Calculations on Th3W4N12 (Amm2) with r2SCAN meta-GGA yield a density ρ of 10.48 g/cc and a cohesive energy of 6.67 eV per atom.

With r2SCAN meta-GGA, we obtain for Hf2Si2AsTe (Pmma) a net magnetic moment μ of 0.00 μB per atom.